First-principles data

Crystal & Space group & Method & Mixing enthalpy with respect to I4/mmm LiS and I4/mmm NaS [meV per atom] \\
\hline
ordered Na$_{0.5}$Li$_{0.5}$S & No. 119 & MACE-MPA-0 (machine-learned potential) & 45.32 \\